Q: What does DFT-PBEsol give for Li2TaNbO6 (space group R3) (remark: doubtful)?
A: The electron effective mass m* is 1.33 m_e.

Q: What does PBE+D3(BJ) give for AlB3N4 (space group Imm2) (P = 4 GPa)?
A: The electron effective mass m* is 0.49 m_e.

Q: What does DFT-PBE give for CdZnF4 (space group I41/a)?
A: The electron effective mass m* is 0.40 m_e.

Q: What does DFT (r2SCAN) give for SnTi3Se8 (space group P-4)?
A: The electron effective mass m* is 1.74 m_e.